| Formula | Symmetry | Case | Functional | Remark | Result |
|---|---|---|---|---|---|
| NiAlP | F-43m | (110) surface, 7.7 Å film | HSE06 | - | density of states within about 0.2 eV of the Fermi level 0.142 states/eV per atom |
| orthorhombic NbW2MoS8 | Pmm2 | neutral point defect S_W (site 1 of 2), calculated in a cell of 24 atoms | r²SCAN+D3(BJ) | - | density of states within about 0.4 eV of the Fermi level 0.364 states/eV per atom |
| Pb2CGe | R3m | (11-20) surface, 4.0 Å film | PBEsol | - | electron affinity 4.00 eV |
| tetragonal CuPN2 | I-42d | copper-site vanadium, 1 in every 8 substituted | r2SCAN | - | net spin moment of the cell 4 μB; largest spin moment on one atom 2.542 μB |
| monoclinic ScNaV2O7 | C2 | - | HSE06+BSE | - | binding energy of the lowest direct exciton 1.635 eV; energy of the lowest bright exciton 3.568 eV; refractive index at 589 nm with excitons 2.135 |
| orthorhombic YbAu3(001) slab | Pmmn | 10.4 Å thin film | HSE06 | doubtful | density of states within about 0.2 eV of the Fermi level 0.281 states/eV per atom |
| monoclinic Ga3SiCP3 | Pm | - | PBEsol | - | energy of formation -0.12 eV/atom |
| orthorhombic Hf3Co | Cmcm | - | r²SCAN-L | - | density of states within about 0.4 eV of the Fermi level 1.175 states/eV per atom |
| trigonal RbHgTlCl6 | P312 | - | PBEsol | - | lowest optical phonon at the zone centre (negative if imaginary) 31.42 cm⁻¹; mean electronic relative permittivity 3.195; long-wavelength refractive index (mean over directions) 1.788 |
| hexagonal ordered Ba0.75Sr0.25 | P-6m2 | point defect La_Ba (next to 12 Ba), 1 in every 27 substituted | WC | doubtful: it includes the strain energy of another functional's geometry | substitution energy -0.20 eV |
| orthorhombic YPd2Si(100) slab | Pnma | 7.3 Å thin film | r2SCAN | - | density of states within about 0.2 eV of the Fermi level 0.772 states/eV per atom |
| monoclinic Sc5AsSe5(010) slab | C2/m | 8.1 Å thin film | HSE06 | - | work function 3.42 eV |